DFT results

formula, space group, case, functional, theoretical band gap Eg [eV], expt.
spinel cadmium indium oxide, -, [001] axis strained uniaxially by +1%, PBEsol, 0.96, -
Mg2Pb4Se5Te, P3m1, -, HISS, 1.55, -
chalcopyrite magnesium silicon diphosphide, -, -, optB86b-vdW, 1.34, band gap = 2.03 eV (chalcopyrite)
rhombohedral ordered AlP0.6As0.4, R3m, -, LDA, 1.20, -
cubic Pd2AgAs, Fm-3m, lattice fixed to that of Pd2AgSb, HSE06, 0.00, -
trigonal TiPdB, P-3m1, -, mBEEF, 0.00, -
infinite-layer LaNiO2, -, "under biaxial strain of -3% in the (100) plane, other dimensions fixed", WC, 0.00, -
hexagonal Mg7Sb, P-6m2, -, HSE06, 0.00, -
monoclinic CaTi2O5, C2, -, r2SCAN0, 4.77, -
monoclinic Ga6SbAs5, Cm, -, r2SCAN0, 1.52, -
monoclinic ordered InTe0.25Se0.25S0.5, Cm, -, HSE06+D3(BJ), 1.25, -
monoclinic ScBiSb2Se2Te4, Pm, (010)-plane biaxial strain: +0.5%, rev-vdW-DF2, 0.58, -
normal spinel Mg2SnO4, Fd-3m, -, HSE06, 3.82, -
Hf3S2Se3Te, Cm, -, optB88-vdW, 0.18, -
AlBr2I, P-1, at 6 GPa, DD-PBE0, 4.01, -
monoclinic ordered Cs1.5Rb0.5LiP, Pm, [100] axis strained uniaxially by -3%, HSEsol, 1.54, -